With r2SCAN+rVV10 on rev-vdW-DF2 geometries, we obtain for an ordered monolayer of the amine C10H6F17N (R-NH2 → RNH2*, R = 1H,1H,2H,2H-perfluorodecyl) on adsorbate-free Ag(111) surface (3.47 molecules per nm², 1 per cell) (remark: this kind of calculation missed its lab check; such changes were mostly too negative) a change in work function on coating of -1.18 eV.